| Compound | Case | Method | Remark | Result |
|---|---|---|---|---|
| HfCl4(ads) on bare β-phase Ga2O3(010) | adsorbed without dissociation, 0.73/nm² | r²SCAN+rVV10 | the surface is metastable, as it has a lower form; at best metastable, as a reacted form is lower in r2SCAN+rVV10; a bond of the surface opens | shortest Cl-Ga bond length between adsorbate and surface 2.27 angstrom; shortest Hf-O bond length between adsorbate and surface 2.06 angstrom; largest-magnitude change in Hf-Cl bond length on adsorption (signed) 0.377 angstrom |
| TiCl4/GaN(10-10), clean surface | adsorbed without dissociation, 1.01/nm² | r²SCAN+rVV10 | partly dissociated, with a bond stretched by over 18% | shortest Cl-Ga bond length between adsorbate and surface 2.29 angstrom; shortest Ti-N bond length between adsorbate and surface 1.95 angstrom; largest-magnitude change in Ti-Cl bond length on adsorption (signed) 0.449 angstrom |
| HCl/GaAs(110), clean surface | adsorbed without dissociation, 0.74/nm² | r²SCAN+rVV10 | at best metastable, as a reacted form is lower in r2SCAN+rVV10 | shortest Cl-Ga bond length between adsorbate and surface 2.83 angstrom; largest-magnitude change in Cl-H bond length on adsorption (signed) 0.009 angstrom |